Simulation summary

Compound  Space group  Theory  Bulk modulus [GPa]
SrCaFe2O4  I4/mmm  SevenNet-0 (machine-learned potential)  88